| formula | system | theory | remark | result |
|---|---|---|---|---|
| the aqueous cleavage of the Sn-O bond of SnF3-OSn(OH)3 (a cluster model of SnO2) by H3PO4 | 3 further explicit waters, etchant at 1 mol/L, a path on which the metal first binds the new group | LC-ωPBE-D3(BJ)/SMD//B3LYP-D4 | this method missed its lab check; the change with temperature is unreliable; rough, as its top isn't a saddle; the metal has fewer neighbors than in many solids, so may react far more easily than its film; the metal may hold too few waters; ωB97M-V's barriers on metals are below measured ones; forms with a further bridge, which can be much lower, were left out | log10 of the pseudo-first-order Eyring rate constant per bond in s⁻¹ at 80 °C and 1 mol/L etchant 2.2; log10 of the pseudo-first-order Eyring rate constant per bond in s⁻¹ at 160 °C and 1 mol/L etchant 4.0 |
| the aqueous oxidation of the Ge-Ge bond of GeH3-GeH3 (a cluster model of germanium) by H2O2 with HCl | 3 further explicit waters, etchant at 1 mol/L, its parts already together, one-step oxidation | LC-ωPBE-D3(BJ)/SMD//B3LYP-D4 | this method missed its lab check; the change with temperature is unreliable; ωB97M-V's barriers for Ge and SiGe are far above those from measured etch rates | log10 of the reaction rate per bond in 1/s from the Eyring equation at 80 °C with the preassociated etchant complex at 1 M -15.0 |
| cleavage of the B–O bond in the borosilicate glass model cluster B(OH)$_2$-OSi(OH)$_3$ by aqueous HF | associative pathway, 2 additional explicit waters, etchant concentration 1 mol/L | r2SCAN-D4/SMD//B3LYP-D4 | this method missed its lab check; the change with temperature is unreliable | log10 of the pseudo-first-order Eyring rate constant per bond in s⁻¹ at 80 °C and 1 mol/L etchant 4.3 |
| Si–N bond scission by N(CH$_3$)$_4$⁺/OH⁻ in water for the Si(NH$_2$)$_2$(OH)-N(SiH$_3$)$_2$ cluster model of silicon nitride | explicit solvation by 3 extra waters, 1 molar etchant in preassociated form, associative channel | PBE0-D3(BJ)/SMD//B3LYP-D4 | this method missed its lab check; the change with temperature is unreliable; ωB97M-V's Si-N barriers are far below those from measured etch rates | log10 of the reaction rate per bond in 1/s from the Eyring equation at 80 °C with the preassociated etchant complex at 1 M 3.0 |
| the aqueous cleavage of the Si-N bond of SiH(OH)2-NHSiH3 (a cluster model of silicon nitride) by HF2⁻ with NH4⁺ | 3 further explicit waters, etchant at 1 mol/L, its parts already together, associative path | PBE0-D3(BJ)/SMD//B3LYP-D4 | this method missed its lab check; the change with temperature is unreliable; ωB97M-V's Si-N barriers are far below those from measured etch rates | log10 of the reaction rate per bond in 1/s from the Eyring equation at 80 °C with the preassociated etchant complex at 1 M 4.6 |
| the aqueous cleavage of the W-O bond of WO2(OH)-OWO2OH (a cluster model of WO3) by HF2⁻ | 1 further explicit water, etchant at 1 mol/L, a path on which the metal first binds the new group | PBE0-D3(BJ)/SMD//B3LYP-D4 | this method missed its lab check; the change with temperature is unreliable; the metal has fewer neighbors than in many solids, so may react far more easily than its film; the metal may hold too few waters; with so few waters the barrier may be far off; ωB97M-V's barriers on metals are below measured ones; forms with a further bridge, which can be much lower, were left out | log10 of the pseudo-first-order Eyring rate constant per bond in s⁻¹ at 80 °C and 1 mol/L etchant 7.2 |
| aqueous H$_2$O$_2$ oxidation of the Ge-Si bond in a Ge(OSiH$_3$)(SiH$_3$)$_2$-SiH$_3$ cluster representing SiGe with a native oxide layer | 1 M etchant, +3 explicit H2O, multi-step oxidation | ωB97M-V/SMD//B3LYP-D4 | this method missed its lab check; ωB97M-V's barriers for Ge and SiGe are far above those from measured etch rates | log10 of the pseudo-first-order Eyring rate constant per bond in s⁻¹ at 25 °C and 1 mol/L etchant -4.2; log10 of the bimolecular Eyring rate constant per bond (L mol⁻¹ s⁻¹, 25 °C, dilute limit) -4.2 |
| aqueous oxidation of the Si-Sb bond of Si(OH)3-SbH2 (a cluster model of antimony-doped silicon) by peracetic acid | single-step oxidation in 1 M etchant, 3 extra water molecules treated explicitly | PBE0-D3(BJ)/SMD//B3LYP-D4 | this method missed its lab check; the change with temperature is unreliable | log10 of the pseudo-first-order Eyring rate constant per bond in s⁻¹ at 80 °C and 1 mol/L etchant 0.7 |
| the aqueous cleavage of the Si-Si bond of Si(OH)3-SiH2F (a cluster model of silicon) by F⁻ | 3 further explicit waters, etchant at 1 mol/L, associative path | r2SCAN-D4/SMD//B3LYP-D4 | this method missed its lab check; the change with temperature is unreliable | log10 of the pseudo-first-order Eyring rate constant per bond in s⁻¹ at 80 °C and 1 mol/L etchant 3.9 |
| aqueous cleavage of the Si-O bond of SiF3-OAl(OH)3⁻ (a cluster model of a silicate of Al) by acid hydrolysis with H3O⁺ | associative pathway, 3 additional explicit waters, etchant concentration 1 mol/L | r2SCAN-D4/SMD//B3LYP-D4 | this method missed its lab check; the change with temperature is unreliable; the metal has fewer neighbors than in many solids, so may react far more easily than its film; the metal may hold too few waters; forms with a further bridge, which can be much lower, were left out | log10 of the pseudo-first-order Eyring rate constant per bond in s⁻¹ at 80 °C and 1 mol/L etchant 6.4; log10 of the pseudo-first-order Eyring rate constant per bond in s⁻¹ at 160 °C and 1 mol/L etchant 7.0 |
| Ge-Si bond oxidation in an aqueous medium with HO$_2$⁻ as the oxidant (SiGe represented by a Ge(SiH$_3$)(OH)$_2$-SiH$_3$ cluster) | 1 M etchant, +2 explicit H2O, multi-step oxidation | ωB97M-V/C-PCM//B3LYP-D4 | this method missed its lab check; the change with temperature is unreliable; ωB97M-V's barriers for Ge and SiGe are far above those from measured etch rates | log10 of the pseudo-first-order Eyring rate constant per bond in s⁻¹ at 80 °C and 1 mol/L etchant 4.0 |
| B(OH)$_2$-OSi(OH)$_3$ + HF$_2$⁻ reaction in water (B–O cleavage, borosilicate glass cluster model) | associative pathway, 4 additional explicit waters, etchant concentration 1 mol/L | LC-ωPBE-D3(BJ)/SMD//B3LYP-D4 | this method missed its lab check; the change with temperature is unreliable | log10 of the pseudo-first-order Eyring rate constant per bond in s⁻¹ at 80 °C and 1 mol/L etchant 5.0 |
| aqueous cleavage of the Sn-O bond of SnF$_3$-OSi(OH)$_3$ (a cluster model of a silicate of Sn) by acid hydrolysis with H$_3$O⁺ | hydrolytic pathway, 1 M etchant, 3 added explicit waters | PBE0-D3(BJ)/SMD//B3LYP-D4 | this method missed its lab check; the change with temperature is unreliable; the metal has fewer neighbors than in many solids, so may react far more easily than its film; the metal may hold too few waters; ωB97M-V's barriers on metals are below measured ones; forms with a further bridge, which can be much lower, were left out | log10 of the pseudo-first-order Eyring rate constant per bond in s⁻¹ at 80 °C and 1 mol/L etchant 4.2; log10 of the pseudo-first-order Eyring rate constant per bond in s⁻¹ at 160 °C and 1 mol/L etchant 5.9 |
| F⁻-induced scission of the Zr–O bond of ZrF$_3$-OSi(OH)$_3$ (a model cluster for Zr silicate) in water | plus 3 explicit H2O, etchant conc. 1 M, route beginning with attachment of the incoming group to the metal | PBE0-D3(BJ)/SMD//B3LYP-D4 | this method missed its lab check; the change with temperature is unreliable; rough, as its top isn't a saddle; the metal has fewer neighbors than in many solids, so may react far more easily than its film; the metal may hold too few waters; ωB97M-V's barriers on metals are below measured ones; forms with a further bridge, which can be much lower, were left out | log10 of the pseudo-first-order Eyring rate constant per bond in s⁻¹ at 80 °C and 1 mol/L etchant 6.5 |
| aqueous SiF$_3$-Ge(GeH$_3$)$_3$ + HF reaction (Si–Ge cleavage, SiGe cluster model) | associative pathway, 3 additional explicit waters, etchant concentration 1 mol/L | PBE0-D3(BJ)/SMD//B3LYP-D4 | this method missed its lab check; the change with temperature is unreliable; B3LYP-D4 and ωB97M-V disagree, so the saddle may be misplaced; a lower path may exist; ωB97M-V's barriers for Ge and SiGe are far above those from measured etch rates | log10 of the pseudo-first-order Eyring rate constant per bond in s⁻¹ at 80 °C and 1 mol/L etchant 0.2 |
| aqueous Si(OH)$_3$-OSi(OH)$_2$F + H$_3$PO$_4$ reaction (Si–O cleavage, SiO$_2$ cluster model) | associative pathway, 3 additional explicit waters, etchant concentration 1 mol/L | LC-ωPBE-D3(BJ)/SMD//B3LYP-D4 | this method missed its lab check; the change with temperature is unreliable | log10 of the pseudo-first-order Eyring rate constant per bond in s⁻¹ at 80 °C and 1 mol/L etchant 0.9; log10 of the pseudo-first-order Eyring rate constant per bond in s⁻¹ at 160 °C and 1 mol/L etchant 0.8 |
| H$_3$PO$_4$-promoted Si–O bond cleavage by water in the titanium silicate cluster Si(OH)$_3$-OTi(OH)$_3$ in aqueous solution | associative pathway, 3 additional explicit waters, etchant concentration 1 mol/L | LC-ωPBE-D3(BJ)/SMD//B3LYP-D4 | this method missed its lab check; the change with temperature is unreliable; the metal has fewer neighbors than in many solids, so may react far more easily than its film; the metal may hold too few waters; forms with a further bridge, which can be much lower, were left out | log10 of the pseudo-first-order Eyring rate constant per bond in s⁻¹ at 80 °C and 1 mol/L etchant 0.7; log10 of the pseudo-first-order Eyring rate constant per bond in s⁻¹ at 160 °C and 1 mol/L etchant 2.4 |
| the aqueous cleavage of the Si-O bond of Si(OH)2-O in the ring Si(OH)2O(SiH2O) (a cluster model of strained SiO2) by H2PO4⁻ | 3 further explicit waters, etchant at 1 mol/L, associative path | PBE0-D3(BJ)/SMD//B3LYP-D4 | this method missed its lab check; the change with temperature is unreliable | log10 of the pseudo-first-order Eyring rate constant per bond in s⁻¹ at 80 °C and 1 mol/L etchant 10.9; log10 of the pseudo-first-order Eyring rate constant per bond in s⁻¹ at 160 °C and 1 mol/L etchant 9.5 |
| Si-O scission of Si(CF$_3$)(OH)$_2$-OSiH$_3$ by OH⁻ in water, modelling a low-k film or a silane-derived monolayer | associative pathway, 3 additional explicit waters, etchant concentration 1 mol/L | PBE0-D3(BJ)/SMD//B3LYP-D4 | this method missed its lab check; the change with temperature is unreliable | log10 of the pseudo-first-order Eyring rate constant per bond in s⁻¹ at 80 °C and 1 mol/L etchant 4.8 |
| the aqueous cleavage of the Si-O bond of Si(CF3)(OH)2-OSiH3 (a cluster model of a low-k film or a silane's monolayer) by H3PO4 | 3 further explicit waters, etchant at 1 mol/L, associative path | LC-ωPBE-D3(BJ)/SMD//B3LYP-D4 | this method missed its lab check; the change with temperature is unreliable | log10 of the pseudo-first-order Eyring rate constant per bond in s⁻¹ at 80 °C and 1 mol/L etchant 3.4; log10 of the pseudo-first-order Eyring rate constant per bond in s⁻¹ at 160 °C and 1 mol/L etchant 3.0 |